Calculated properties

crystal & symmetry & system & theory & remark & isotropic ¹⁷⁷Hf hyperfine coupling a [MHz] & axial ¹⁷⁷Hf hyperfine coupling b (A∥ = a + 2b) [MHz] \\
\hline
HfO2 & Pca21 & C on O's site next to a vacancy of O, charge +3, spin 1/2, on the O site with 3 Hf at a mean 2.10 Å and the O site with 4 Hf at a mean 2.18 Å, about C1 symmetry, nucleus: Hf with 5 O at 2.05 to 2.13 Å and 1 C at 2.20 Å, 2.2 Å from the atom with the most spin & DD-PBE0 on HSE06 geometries & the electron may be partly the host's own; the isotropic part lacks core polarization & 53.6 & 7.02 \\